DFT results

TlPF6 [#148], keeping the TlAsF6 lattice / DFT (r2SCAN) / lowest zone-center optical phonon frequency (negative if imaginary) 38.76 cm⁻¹ / ε∞ (isotropic average) 2.185 / static refractive index n(0) averaged over directions 1.478 / ne − no 0.028
A15 Ta3Au [#223], uniaxially strained by +1% along [001] / HSE12s / lowest zone-center optical phonon frequency (negative if imaginary) 76.00 cm⁻¹
NbVAu2 [#123], +1.5% equibiaxial strain in (110) / DFT (r2SCAN) / lowest zone-center optical phonon frequency (negative if imaginary) 71.68 cm⁻¹
MgHg3S2Te2 [#6] / SG4 / lowest zone-center optical phonon frequency (negative if imaginary) 13.24 cm⁻¹
ordered Al2Se1.5S1.5 [#8], uniaxially strained by +1% along [001] / PET-OMAD-S+D3(BJ) (machine-learned potential) / lowest zone-center optical phonon frequency (negative if imaginary) 40.66 cm⁻¹
H6O2ICl [#160] / rVV10 / lowest zone-center optical phonon frequency (negative if imaginary) 70.16 cm⁻¹
ordered Mg0.25Cd0.75Te [#25] / DFT (PBEsol) / lowest zone-center optical phonon frequency (negative if imaginary) 32.47 cm⁻¹ / lattice thermal conductivity at 300 K, averaged over x, y and z 4.416 W/(m·K) / orientation-averaged phonon thermal conductivity at 300 K for isotopically pure material 4.485 W/(m·K)
BiTeF [P3m1] / rVV10 / lowest zone-center optical phonon frequency (negative if imaginary) 79.11 cm⁻¹
RuRhAu2 [I-4m2] / DFT (LDA) / lowest zone-center optical phonon frequency (negative if imaginary) 131.3 cm⁻¹
Ag2Ga2S3Te [#5], -3% equibiaxial strain in (001) / DFT (r2SCAN) / lowest zone-center optical phonon frequency (negative if imaginary) 12.52 cm⁻¹
V3Mo2 [#166], uniaxially strained by -2.25% along [0001] / DFT (r2SCAN) / lowest zone-center optical phonon frequency (negative if imaginary) 209.5 cm⁻¹
Na2PbGeSe4 [#8], +0.75% equibiaxial strain in (010) / DFT (r2SCAN) / lowest zone-center optical phonon frequency (negative if imaginary) 39.36 cm⁻¹